{"formula": "Hf5Mn4Co", "sg": "P4/mmm, #123", "xc": "BLYP", "remark": "doubtful: it includes the strain energy of another functional's geometry", "formation energy [eV/atom]": -0.21}
{"formula": "monoclinic BaBiO3", "sg": "C2/m", "xc": "vdW-DF2", "formation energy [eV/atom]": -2.16}
{"formula": "WRuCu", "sg": "I4mm, #107", "xc": "MACE-MPA-0 (machine-learned potential)", "lowest optical phonon frequency at Γ (imaginary shown as negative) [1/cm]": 106.7}
{"formula": "HfMoS3Te", "sg": "P3m1, #156", "case": "in the HfZrS3Te lattice", "xc": "r2SCAN+rVV10", "average distance from each atom to its closest neighbor [Å]": 2.580, "average Mo-site bond length (6 nearest neighbors) [Å]": 2.518}
{"formula": "C18H10Cl2", "sg": "P-1, #2", "case": "at 6 gigapascals", "xc": "HSE06+D3(BJ)", "remark": "doubtful: the cell isn't fully relaxed; without LO-TO splitting", "highest-frequency Γ mode without LO–TO splitting [1/cm]": 3276}
{"formula": "CsICl6", "sg": "R-3, #148", "case": "ε_biax = -4.5% in the (0001) plane, all other strains zero", "xc": "PBEsol+D3(BJ)", "remark": "doubtful", "harmonic mean of the directional hole effective masses [m_e]": 1.244}
{"formula": "Cs4Ag2PBi", "sg": "Amm2, #38", "xc": "WC", "CBM effective mass [m_e]": 0.24}
{"formula": "Sr2In", "sg": "P-62m, #189", "xc": "r²SCAN", "lattice parameter a [Å]": 9.582, "c [Å]": 4.558, "calculated density [g/cm^3]": 3.987, "average distance from each atom to its closest neighbor [Å]": 3.540}
{"formula": "C10H6Br2AgI4N2", "sg": "P-1, #2", "xc": "r2SCAN+D3(BJ)", "lattice parameter a [Å]": 6.691, "b [Å]": 8.750, "c [Å]": 8.781, "calculated density [g/cm^3]": 3.379, "average distance from each atom to its closest neighbor [Å]": 1.475, "shortest Br–X distance (X in the first shell) [Å]": 2.615}
{"formula": "ReTe2 (rhenium ditelluride)", "sg": "P-6m2, #187", "case": "in the WTe2 lattice", "xc": "LDA", "remark": "doubtful", "magnetic moment per atom [μB/atom]": 0.09}
{"formula": "Pd2Ge", "sg": "I4/mmm, #139", "xc": "GGA-PBEsol", "v_L (polycrystal) [km/s]": 4.656, "transverse sound velocity v_t of the polycrystalline aggregate [km/s]": 1.968, "Debye temperature Θ_D from the average sound velocity [K]": 262.0}
{"formula": "Y2CrMoCSi2", "sg": "Cm, #8", "xc": "LDA", "DOS near E_F (about ±0.2 eV) [states/eV per atom]": 0.369}